IrTi3N (1 2 1) in Imma, no. 74 / the study of adsorption in HSE06 (starting from r2SCAN's structures) / adsorption energy of H by HSE06 -0.783 eV
Au7CaSr12 (11-20) in R-3, no. 148 / the study of adsorption in HSE06 (starting from r2SCAN's structures) / adsorption energy of H by HSE06 -0.336 eV